Calculated properties

r²SCAN + SOC predicts that MoCr₂MnAl₂ in P4mm has a magnetic anisotropy constant K of -0.18 MJ/m³, a magnetic anisotropy energy (MAE) of -0.032 meV per magnetic atom and a spin-only saturation magnetization μ₀M_s of 0.16 T.

DFT-r2SCAN predicts that K₂Pd₃Tl in R3̄m has an intensity reflection coefficient at 450 nm of 51 %, an intensity reflection coefficient at 550 nm of 49 %, an intensity reflection coefficient at 633 nm of 49 % and an intensity reflection coefficient at 650 nm of 50 %.

DFT-r2SCAN predicts that NbPdCu in I4mm has a distance between the nearest palladium and copper atoms of 2.63 Å and a distance between the nearest niobium and copper atoms of 2.74 Å.

DFT-r2SCAN predicts that Sc₂Pd₅Cu in Pbam has a free-carrier plasma frequency of 4.07 eV, a square root of the mean-square Fermi velocity of 6.69 ×10⁵ m/s, a resistivity–mean free path product (ρλ) of 21.1 ×10⁻¹⁶ Ω m², a minimum unscreened plasma frequency of 3.81 eV, a Drude plasma energy (maximum over directions) of 4.21 eV and a product of resistivity and electron mean free path along the most favourable axis of 19.9 ×10⁻¹⁶ Ω m².

DFT-r2SCAN gives DyPt₂Si in Pnma a volume-normalised absorption cross-section of a small spherical particle in water over 400–700 nm of 14 μm²/μm³ and a volume-normalised absorption cross-section of a small spherical particle in water over 700–1350 nm of 5.1 μm²/μm³.

Experimentally, Na4FeO3 (Cc) has a density of 2.75 g/cm³ (single crystal). r²SCAN+U predicts that Na₄FeO₃ in P2₁/c has a ΔE_hull of 2 meV atom⁻¹ and a D_calc of 2.79 g cm⁻³.

DFT-r2SCAN gives In₃PO₄ in P6₃ a V_zz at the In nucleus of -10.1 ×10²¹ V/m², an EFG asymmetry (In) of 0.22, an unsigned quadrupole coupling constant (QCC) of In of 189 MHz, a highest ν_NQR(In) of 31.3 MHz, a V_zz at the P nucleus of -0.048 ×10²¹ V/m² and an EFG asymmetry (P) of 0.00.

DFT-r2SCAN gives LuMn₂ in Cmcm a modulus of elasticity in shear of 52.4 GPa, an E-modulus of 122 GPa, a Poisson's ratio σ of 0.16, a D_calc of 8.63 g cm⁻³, a bulk modulus −V(∂P/∂V) of 59.3 GPa and a Ranganathan–Ostoja-Starzewski anisotropy index of 0.05.

DFT-r2SCAN gives LaNiPO in P4/nmm an ε′(633 nm) of 3.7 and an ε_2 at 633 nm of 4.7.

DFT-r2SCAN gives LaScCo₄B₄ in P4/mmm a volume-normalised absorption cross-section of a small spherical particle in water over 400–700 nm of 17 μm²/μm³ and a volume-normalised absorption cross-section of a small spherical particle in water over 700–1350 nm of 4.9 μm²/μm³.

DFT-r2SCAN predicts that Pd2BiAs in R-3m has a DOS at the Fermi level (SOC included) of 0.47 per eV per atom.

r²SCAN+rVV10 shifted to the HSE06 gap gives K₃Bi₂ScTe₆ in C2/m a calculated absorption threshold measured from the band-gap energy of 0.19 eV, a threshold energy for direct absorption of 10 per micrometer of 2.31 eV, an absorption coefficient at 589 nm from direct transitions of 0.00 per μm and a limiting efficiency of a 0.5-micrometre-thick solar cell based on the direct absorption spectrum of 14.7 %.